Computed values

We ran vdW-DF-cx on ZrSnSe<sub>4</sub> (P-1) and found that its density of states within about 0.4 eV of the Fermi level is 0.304 states/eV per atom.

When Mg6NbV2Pb3 (C2/m) is calculated with r2SCAN+SOC, the density of states within about 0.4 eV of the Fermi level is 0.400 states/eV per atom, the largest spin moment on one atom is 2.534 μB and the largest orbital moment on one atom, in size is 0.040 μB.

We ran r2SCAN+SOC on ordered Hf<sub>0.25</sub>Zr<sub>0.75</sub>TaN (I4mm) and found that its density of states within about 0.4 eV of the Fermi level is 0.419 states/eV per atom.

We ran DFT-LDA on SrAl<sub>2</sub>PtPb (Fmm2) and found that its density of states within about 0.4 eV of the Fermi level is 0.338 states/eV per atom.

We ran HSE06 hybrid DFT on NaCl-type tin arsenide and found that its density of states within about 0.4 eV of the Fermi level is 0.283 states/eV per atom.

We ran HSE06 hybrid DFT on TaRh (P4/mmm) and found that its density of states within about 0.4 eV of the Fermi level is 0.640 states/eV per atom and its highest zone-centre vibration of the computed cell is 226.6 cm⁻¹.

When pyrite-type ruthenium oxide is calculated with HSE06 hybrid DFT, the density of states within about 0.4 eV of the Fermi level is 0.287 states/eV per atom.

We ran DFT (PBEsol) on Cu<sub>2</sub>ZnGeSe<sub>3</sub>Te (Cm) and found that its density of states within about 0.4 eV of the Fermi level is 0.148 states/eV per atom and its highest zone-centre vibration of the computed cell is 250.2 cm⁻¹.

When WB (P21/m) is calculated with DFT (PBEsol), the density of states within about 0.4 eV of the Fermi level is 0.386 states/eV per atom.

When Sr2ZnNi3Si4N2 (C222) is calculated with HSE06 hybrid DFT, the density of states within about 0.4 eV of the Fermi level is 0.273 states/eV per atom, the highest zone-centre vibration of the computed cell is 971.9 cm⁻¹ and the energy of mixing from SrNi2Si2N and SrZn2Si2N in the I4/mmm structure is 4.636 meV/atom.

We ran SCAN+rVV10 on LaTi<sub>2</sub>Ir<sub>3</sub> (P4/mmm) and found that its density of states within about 0.4 eV of the Fermi level is 0.470 states/eV per atom.

When GdLaO<sub>2</sub> (C2/m) is calculated with r2SCAN meta-GGA, the density of states within about 0.4 eV of the Fermi level is 0.331 states/eV per atom, the spin polarisation near the Fermi level is 3.91 % and the largest spin moment on one atom is 6.925 μB.